Simulation summary

wurtzite GaN in P63mc, In on Ga's site next to a vacancy of Ga, in the lowest form on its migration path / HSE06 (remark: a rival form or path lies close; not checked against measurements) / lowest principal value of the defect elastic dipole, q = -3, Fermi energy at the valence-band maximum (expansion positive) 13.3 eV / intermediate principal double-force moment of the defect (elastic dipole, positive = expansive), charge -3, Fermi level at the top of the valence band 13.7 eV / highest principal component of the elastic dipole tensor, P_max (charge state -3, Fermi level at the valence band maximum, positive for expansion of the host) 18.3 eV
cubic CaF2 in Fm-3m, oxygen–hydrogen defect pair (O_F–H_i), in its lowest form at each charge / DD-r²SCAN (remark: the pair may not be bound; not checked against measurements) / lowest principal value of the defect elastic dipole, q = +2, Fermi energy at the valence-band maximum (expansion positive) 7.9 eV / intermediate principal double-force moment of the defect (elastic dipole, positive = expansive), charge +2, Fermi level at the top of the valence band 9.0 eV / highest principal component of the elastic dipole tensor, P_max (charge state +2, Fermi level at the valence band maximum, positive for expansion of the host) 11.4 eV
wurtzite ZnO in P63mc, Ru on Zn's site, in its lowest form at each charge / r2SCAN (remark: not checked against measurements) / lowest principal value of the defect elastic dipole, q = +1, Fermi energy at the valence-band maximum (expansion positive) 7.2 eV / intermediate principal double-force moment of the defect (elastic dipole, positive = expansive), charge +1, Fermi level at the top of the valence band 8.1 eV / highest principal component of the elastic dipole tensor, P_max (charge state +1, Fermi level at the valence band maximum, positive for expansion of the host) 8.1 eV
β-N4Si3, hydrogen–hydrogen defect pair (H_i–H_i), in its lowest form at each charge / DD-r²SCAN (remark: the pair may not be bound; not checked against measurements) / lowest principal value of the defect elastic dipole, q = +2, Fermi energy at the valence-band maximum (expansion positive) 4.1 eV / intermediate principal double-force moment of the defect (elastic dipole, positive = expansive), charge +2, Fermi level at the top of the valence band 9.2 eV / highest principal component of the elastic dipole tensor, P_max (charge state +2, Fermi level at the valence band maximum, positive for expansion of the host) 9.2 eV
wurtzite AlN in P63mc, carbon interstitial defect (C_i), in its lowest form at each charge / r2SCAN (remark: the spin is unsure; not checked against measurements) / P_min (q = 0), lowest principal value of the elastic dipole tensor Pij (P > 0 for expansion) 14.4 eV / intermediate eigenvalue of the elastic dipole tensor in charge state 0 (positive for lattice expansion) 14.8 eV / maximum eigenvalue of the elastic dipole tensor Pij for q = 0 (positive = expansive) 22.3 eV
hexagonal La2O3 in P-3m1, Si on La's site next to interstitial H, in its lowest form at each charge / r2SCAN (remark: not checked against measurements) / lowest principal value of the defect elastic dipole, q = +2, Fermi energy at the valence-band maximum (expansion positive) -11.0 eV / intermediate principal double-force moment of the defect (elastic dipole, positive = expansive), charge +2, Fermi level at the top of the valence band -7.9 eV / highest principal component of the elastic dipole tensor, P_max (charge state +2, Fermi level at the valence band maximum, positive for expansion of the host) 7.8 eV
InGaZnO4 in P2/m, Tc on Ga's site, with its cations ordered, in its lowest form at each charge / r2SCAN (remark: the supercell may bias an open shell's anisotropy; not checked against measurements) / lowest principal value of the defect elastic dipole, q = +2, Fermi energy at the valence-band maximum (expansion positive) 5.3 eV / intermediate principal double-force moment of the defect (elastic dipole, positive = expansive), charge +2, Fermi level at the top of the valence band 8.2 eV / highest principal component of the elastic dipole tensor, P_max (charge state +2, Fermi level at the valence band maximum, positive for expansion of the host) 16.6 eV
quartz (O2Si) in P3221, zinc interstitial defect (Zn_i), in the lowest form on its migration path / PBEsol (remark: a rival form or path lies close; not checked against measurements) / P_min (q = 0), lowest principal value of the elastic dipole tensor Pij (P > 0 for expansion) -0.2 eV / intermediate eigenvalue of the elastic dipole tensor in charge state 0 (positive for lattice expansion) 5.6 eV / maximum eigenvalue of the elastic dipole tensor Pij for q = 0 (positive = expansive) 10.2 eV
3C-SiC in F-43m, B on C's site next to B on C's site, in its lowest form at each charge / DD-r²SCAN (remark: not checked against measurements) / lowest principal value of the defect elastic dipole, q = +1, Fermi energy at the valence-band maximum (expansion positive) -3.1 eV / intermediate principal double-force moment of the defect (elastic dipole, positive = expansive), charge +1, Fermi level at the top of the valence band 16.5 eV / highest principal component of the elastic dipole tensor, P_max (charge state +1, Fermi level at the valence band maximum, positive for expansion of the host) 24.2 eV
diamond cubic Si, platinum interstitial defect (Pt_i), in the lowest form on its migration path / HSE06 (remark: the same calculation in r2SCAN missed its lab check) / P_min (q = 0), lowest principal value of the elastic dipole tensor Pij (P > 0 for expansion) 7.6 eV / intermediate eigenvalue of the elastic dipole tensor in charge state 0 (positive for lattice expansion) 8.8 eV / maximum eigenvalue of the elastic dipole tensor Pij for q = 0 (positive = expansive) 8.8 eV
zinc-blende Si0.5Ge0.5, gallium–hydrogen defect pair (Ga_Si–H_i), an ordered alloy, in its lowest form at each charge / DD-r²SCAN (remark: the pair may not be bound; not checked against measurements) / lowest principal value of the defect elastic dipole, q = -2, Fermi energy at the valence-band maximum (expansion positive) 1.8 eV / intermediate principal double-force moment of the defect (elastic dipole, positive = expansive), charge -2, Fermi level at the top of the valence band 3.7 eV / highest principal component of the elastic dipole tensor, P_max (charge state -2, Fermi level at the valence band maximum, positive for expansion of the host) 3.8 eV
cubic Cu2O in Pn-3m, hydrogen interstitial defect (H_i), in its lowest form at each charge / HSE06 (remark: the supercell may bias an open shell's anisotropy; not checked against measurements) / P_min (q = 0), lowest principal value of the elastic dipole tensor Pij (P > 0 for expansion) 1.2 eV / intermediate eigenvalue of the elastic dipole tensor in charge state 0 (positive for lattice expansion) 1.2 eV / maximum eigenvalue of the elastic dipole tensor Pij for q = 0 (positive = expansive) 3.1 eV
diamond (C), hafnium interstitial defect (Hf_i), in the lowest form on its migration path / PBEsol (remark: a rival form or path lies close; the same calculation in r2SCAN missed its lab check) / P_min (q = 0), lowest principal value of the elastic dipole tensor Pij (P > 0 for expansion) 30.6 eV / intermediate eigenvalue of the elastic dipole tensor in charge state 0 (positive for lattice expansion) 84.4 eV / maximum eigenvalue of the elastic dipole tensor Pij for q = 0 (positive = expansive) 104.0 eV
c-In2O3, cobalt incorporated on the indium sublattice (CoIn), in its lowest form at each charge / DD-r²SCAN (remark: the supercell may bias an open shell's anisotropy; not checked against measurements) / lowest principal value of the defect elastic dipole, q = -1, Fermi energy at the valence-band maximum (expansion positive) -4.0 eV / intermediate principal double-force moment of the defect (elastic dipole, positive = expansive), charge -1, Fermi level at the top of the valence band -3.6 eV / highest principal component of the elastic dipole tensor, P_max (charge state -1, Fermi level at the valence band maximum, positive for expansion of the host) -3.5 eV
zinc-blende InP in F-43m, phosphorus self-interstitial (P_i), in its lowest form at each charge / r2SCAN / lowest principal value of the defect elastic dipole, q = -1, Fermi energy at the valence-band maximum (expansion positive) 6.9 eV / intermediate principal double-force moment of the defect (elastic dipole, positive = expansive), charge -1, Fermi level at the top of the valence band 10.1 eV / highest principal component of the elastic dipole tensor, P_max (charge state -1, Fermi level at the valence band maximum, positive for expansion of the host) 13.4 eV
B31 NiSi, gallium incorporated on the silicon sublattice (GaSi) / PBEsol (remark: not checked against measurements) / algebraically smallest eigenvalue of Pij, the elastic dipole tensor (positive if the crystal expands) 1.9 eV / median of the three elastic dipole tensor eigenvalues (positive when the crystal tends to expand) 2.2 eV / P1 (elastic dipole principal values ordered P1 ≥ P2 ≥ P3, positive for dilatation of the crystal) 3.1 eV
rutile O2Sn in P42/mnm, cobalt interstitial defect (Co_i), in the lowest form on its migration path / HSE06 (remark: the supercell may bias an open shell's anisotropy; not checked against measurements) / lowest principal value of the defect elastic dipole, q = +2, Fermi energy at the valence-band maximum (expansion positive) 5.0 eV / intermediate principal double-force moment of the defect (elastic dipole, positive = expansive), charge +2, Fermi level at the top of the valence band 9.7 eV / highest principal component of the elastic dipole tensor, P_max (charge state +2, Fermi level at the valence band maximum, positive for expansion of the host) 15.9 eV
C16 Al2Cu, chromium incorporated on the copper sublattice (CrCu) / PBEsol (remark: not checked against measurements) / algebraically smallest eigenvalue of Pij, the elastic dipole tensor (positive if the crystal expands) -0.1 eV / median of the three elastic dipole tensor eigenvalues (positive when the crystal tends to expand) 2.2 eV / P1 (elastic dipole principal values ordered P1 ≥ P2 ≥ P3, positive for dilatation of the crystal) 2.2 eV
o-HfO2 in Pca21, tantalum interstitial defect (Ta_i), in the lowest form on its migration path / HSE06 (remark: depends on the cell's size; a rival form or path lies close; the supercell may bias an open shell's anisotropy; not checked against measurements) / lowest principal value of the defect elastic dipole, q = +2, Fermi energy at the valence-band maximum (expansion positive) 19.0 eV / intermediate principal double-force moment of the defect (elastic dipole, positive = expansive), charge +2, Fermi level at the top of the valence band 26.4 eV / highest principal component of the elastic dipole tensor, P_max (charge state +2, Fermi level at the valence band maximum, positive for expansion of the host) 29.7 eV
cubic GaSb, hydrogen interstitial defect (H_i), in the lowest form on its migration path / HSE06 (remark: a rival form or path lies close; not checked against measurements) / lowest principal value of the defect elastic dipole, q = +1, Fermi energy at the valence-band maximum (expansion positive) 4.5 eV / intermediate principal double-force moment of the defect (elastic dipole, positive = expansive), charge +1, Fermi level at the top of the valence band 4.5 eV / highest principal component of the elastic dipole tensor, P_max (charge state +1, Fermi level at the valence band maximum, positive for expansion of the host) 7.2 eV
α-Al2O3 in R-3c, C on Al's site, in its lowest form at each charge / DD-r²SCAN (remark: not checked against measurements) / lowest principal value of the defect elastic dipole, q = +1, Fermi energy at the valence-band maximum (expansion positive) -3.4 eV / intermediate principal double-force moment of the defect (elastic dipole, positive = expansive), charge +1, Fermi level at the top of the valence band -3.4 eV / highest principal component of the elastic dipole tensor, P_max (charge state +1, Fermi level at the valence band maximum, positive for expansion of the host) 15.7 eV
orthorhombic N2OSi2 in Cmc21, fluorine–vacancy defect pair (FO–VN), in its lowest form at each charge / HSE06 (remark: not checked against measurements) / lowest principal value of the defect elastic dipole, q = -2, Fermi energy at the valence-band maximum (expansion positive) -12.7 eV / intermediate principal double-force moment of the defect (elastic dipole, positive = expansive), charge -2, Fermi level at the top of the valence band 1.6 eV / highest principal component of the elastic dipole tensor, P_max (charge state -2, Fermi level at the valence band maximum, positive for expansion of the host) 10.9 eV
HfZrO4 in Pc, F on O's site next to a vacancy of Zr, an ordered alloy, in its lowest form at each charge / HSE06 (remark: not checked against measurements) / lowest principal value of the defect elastic dipole, q = -3, Fermi energy at the valence-band maximum (expansion positive) 2.4 eV / intermediate principal double-force moment of the defect (elastic dipole, positive = expansive), charge -3, Fermi level at the top of the valence band 12.7 eV / highest principal component of the elastic dipole tensor, P_max (charge state -3, Fermi level at the valence band maximum, positive for expansion of the host) 15.1 eV
monoclinic ZrO2 in P21/c, N on O's site next to interstitial H, in its lowest form at each charge / DD-r²SCAN (remark: not checked against measurements) / lowest principal value of the defect elastic dipole, q = +2, Fermi energy at the valence-band maximum (expansion positive) -0.3 eV / intermediate principal double-force moment of the defect (elastic dipole, positive = expansive), charge +2, Fermi level at the top of the valence band 5.0 eV / highest principal component of the elastic dipole tensor, P_max (charge state +2, Fermi level at the valence band maximum, positive for expansion of the host) 9.0 eV